Calculated properties

Within PBEsol at r²SCAN's lattice, a substitutional Mg impurity at the Zn site (Mg(Zn)) in ZnO (defect charge 0, point group C3v) is found to have a mean separation of the defect's magnesium atom from 4 neighbouring oxygen atoms of 1.969 Å.